DFT results

Calculations on CaNbRu2 (P4/mmm) with r2SCAN yield a plasma energy of 5.11 eV, a root-mean-square Fermi velocity of 6.97 ×10⁵ m/s, a ρ_0 × λ of 13.5 ×10⁻¹⁶ Ω m², a minimum plasma frequency of 4.33 eV, a maximum plasma energy ħω_p of 5.45 eV and a resistivity–mean free path product along the best axis of 12.1 ×10⁻¹⁶ Ω m².